Computed values

Crystal & Case & Functional & Mean length of the W–O bonds to the ligand's carboxyl donors [Å] & Mean W=O distance [Å] & Mean W–OH bond distance [Å] & Mean W–O(water) bond distance [Å] & Hydrogen-bond number N_HB (donor: solute, acceptor: outer waters) & Number of HOH···solute hydrogen bonds from the outer waters \\
\hline
[WO(C2O4)(OH)(H2O)2](aq) & octahedral, doublet, ligand bound by 2 carboxyl O; ligand, in any protonation state: oxalate & B3LYP-D4/C-PCM with 12 explicit outer waters & 2.071 & 1.720 & 1.959 & 2.168 & 5 & 6 \\